Simulation summary

Compound; Symmetry; Method; Remark; Result
Zr4FeAl; P4/mcc; r2SCAN; metallic, and in good metals electrons carry most of the heat; "Pugh's ductility index (B/G) 2.64; longitudinal sound velocity 5.08 km s⁻¹; shear wave velocity 2.55 km s⁻¹; average sound speed v_avg 2.86 km s⁻¹; Debye temp. 313 K; minimum lattice thermal conductivity κ_min 0.76 W/m-K"
Dy2GeBr2; P-3m1; r2SCAN+rVV10; -; effective mass of electrons 0.29 mₑ
KLiCu2Cl4; I222; r2SCAN+rVV10; -; "energy above the convex hull 32 meV per atom; cohesive energy 3.40 eV atom⁻¹; mass per unit volume 2.90 g/cm³"
BiCa₆Sb₃; Cmc2₁; r2SCAN+rVV10; -; "energy above the convex hull 94 meV per atom; cohesive energy 3.51 eV atom⁻¹; mass per unit volume 3.78 g/cm³; formation energy with SOC -1.080 eV atom⁻¹"
ZrPm₃Rb₃S₈; R3̄m; r2SCAN+rVV10; -; V/N 29.3 Å³/atom
BiLa₅Te₅; C2/m; r2SCAN+rVV10; -; DOS at E_F with SOC 0.38 per eV per atom
IrNiSi₂; Pmm2; r2SCAN; -; "Ni 3d orbital occupancy per atom 8.9; centroid of the occupied Ni 3d PDOS (E_F = 0) -2.53 eV; Ir 5d orbital occupancy per atom 8.1; centroid of the occupied Ir 5d PDOS (E_F = 0) -4.11 eV; Si 3p orbital occupancy per atom 2.8; centroid of the occupied Si 3p PDOS (E_F = 0) -5.36 eV"
GeTaS₃; Pnma; r2SCAN+rVV10; -; formation enthalpy -0.75 eV atom⁻¹
RuFe₄Mn; F4̄3m; r2SCAN; -; "ε″ (interband, 3 eV) 22; ε″ (interband, 5 eV) 7.1"
MgBaAsF; P4/nmm; r2SCAN; -; "stiffness coefficient c11 105 GPa; stiffness coefficient c12 17.2 GPa; stiffness coefficient c13 33.1 GPa; stiffness coefficient c33 64.0 GPa; stiffness coefficient c44 29.9 GPa; stiffness coefficient c66 29.8 GPa"
Ho3Os4Ge13; Pm-3n; r2SCAN; -; "average Bader volume of Ho 15.8 Å3; average Bader volume of Os 20.4 Å3; average Bader volume of Ge 18.2 Å3"
SnLiCs₂Br₅; Cmc2₁; r2SCAN+rVV10; -; "Cs 5p orbital occupancy per atom 6.0; VBM-referenced center of mass of the occupied Cs 5p partial DOS -7.20 eV; Sn 5s orbital occupancy per atom 2.0; VBM-referenced center of mass of the occupied Sn 5s partial DOS -4.84 eV; Sn 5p orbital occupancy per atom 1.4; Br 4p orbital occupancy per atom 5.6"
Cu₄Ca₃Ba₂Tl₂O₁₂ (Tl-2234); -; r2SCAN; -; magnetic moment per atom 0.00 Bohr magnetons per atom
Mg4RhIrSi2; P-6m2; r2SCAN; -; "ε″ (interband, 0.5 eV) 4.3; ε″ (interband, 0.75 eV) 5.2; ε″ (interband, 1 eV) 18; ε″ (interband, 1.25 eV) 16; ε″ (interband, 1.5 eV) 14; ε″ (interband, 2 eV) 12"
GaNi₂LaP; P4/nmm; r2SCAN; metallic, and in good metals electrons carry most of the heat; "Pugh's ductility index (B/G) 2.12; longitudinal sound velocity 5.36 km s⁻¹; shear wave velocity 2.89 km s⁻¹; average sound speed v_avg 3.22 km s⁻¹; Debye temp. 380 K; minimum lattice thermal conductivity κ_min 0.97 W/m-K"
Ba6Au5As; Immm; r2SCAN; -; "average Bader volume of Ba 27.4 Å3; average Bader volume of Au 36.1 Å3; average Bader volume of As 37.7 Å3"
Ag₂Mg₉Ca₃; Immm; r2SCAN; -; "σ_abs/V for a small spherical nanoparticle in water at λ = 400–700 nm 24 μm²/μm³; σ_abs/V for a small spherical nanoparticle in water at λ = 700–1350 nm 2.4 μm²/μm³"
ULa₂N₄; Pbam; r2SCAN; -; "stiffness coefficient c44 88.7 GPa; stiffness coefficient c55 35.9 GPa; stiffness coefficient c66 71.9 GPa"
C19H15N2P; P-1; HSE06; -; theoretical E_gap 3.70 eV
NbTaNa₂Se₄; P6̄m2; r2SCAN shifted to the HSE06 gap; -; "static refractive index n(0) 3.34; clamped-ion dielectric permittivity ε(∞) 11.2; refractive index at 589 nm 3.89; long-wavelength birefringence 0.795; optical anisotropy Δn (589 nm) 1.561; direct absorption onset at α = 1 μm⁻¹ 1.54 eV"
Ba7Ag(BO3)6; P-1; r2SCAN; -; "hole effective mass m_h* at 3° to the [101] axis 1.7 mₑ; hole effective mass m_h* at 10° to the [11̄1̄] axis 28 mₑ"
Ba2ZnSbO6; R-3m; r2SCAN; -; "electron density-of-states effective mass 8.7 mₑ; effective density of states at the conduction band edge at 300 K 6.5e+20 cm⁻³; ΔE to next CB (same spin) 0.01 eV; effective mass of a hole (m*_h) 3.5 mₑ; valence band DOS mass 6.3 mₑ; VB effective density of states at 300 K 4e+20 cm⁻³"
Bi₄Ga₂In₅; P1̄; r2SCAN+rVV10; -; formation enthalpy 0.07 eV atom⁻¹
Ni₉BaP₅; P6₃/mmc; r2SCAN; -; "optical reflectivity R at 450 nm 46 %; optical reflectivity R at 550 nm 51 %; optical reflectivity R at 633 nm 53 %; optical reflectivity R at 650 nm 53 %"